Simulation summary

We ran r2SCAN+rVV10//rev-vdW-DF2 on Ru(acac)3* on the Ru(0001) surface (acac: acetylacetonate) (remark: the same calculation in rev-vdW-DF2 missed its lab check on binding energies; an adsorbed state has a lower form, perhaps behind a barrier) and found that its harmonic free energy of adsorption at 10 Pa (200 °C) is -2.04 eV, its harmonic free energy of adsorption at 10 Pa (300 °C) is -1.65 eV and its harmonic free energy of adsorption at 10 Pa (400 °C) is -1.26 eV.

We ran RPBE//rev-vdW-DF2 on the cyclic adsorbate cyclo[CH2CH2CH2CHCH] on a Mo(321) slab (remark: the same calculation in rev-vdW-DF2 missed its lab check on binding energies) and found that its harmonic free energy of adsorption at 10 Pa (200 °C) is 0.44 eV, its harmonic free energy of adsorption at 10 Pa (300 °C) is 0.71 eV and its harmonic free energy of adsorption at 10 Pa (400 °C) is 0.97 eV.

We ran rev-vdW-DF2 on SiF2/MoSi2(10-11) (hexagonal phase, Si termination) (remark: this method missed its lab check on binding energies) and found that its harmonic free energy of adsorption at 10 Pa (200 °C) is -0.84 eV, its harmonic free energy of adsorption at 10 Pa (300 °C) is -0.58 eV and its harmonic free energy of adsorption at 10 Pa (400 °C) is -0.33 eV.